DFT results

r2SCAN+rVV10 gives C₁₆H₂₄AgKN₄O₁₂ (I4/m, No. 87) a VB1–VB2 splitting of 0.10 eV.
r2SCAN+U gives KNpSnBr₆ (P-31c, No. 163) an occupied Sn 5s band centre relative to the VBM of -5.10 eV, a Sn 5p orbital occupancy per atom of 1.4, a Br 4p orbital occupancy per atom of 5.4 and an occupied Br 4p band centre relative to the VBM of -2.46 eV.
r2SCAN+rVV10 shifted to the HSE06 gap gives AgInCl₅ (C2/c, No. 15) a calculated absorption edge offset above E_g of 0.08 eV, an absorption threshold for vertical transitions at α = 10 μm⁻¹ of 1.63 eV, an α_direct at λ = 589 nm of 0.29 per μm and a maximum theoretical PV efficiency for a 0.5-micrometer-thick absorber (direct absorption only) of 19.4 %.
r²SCAN gives LiSr2GeH (P21/m) an enthalpy of formation of -0.56 eV per atom.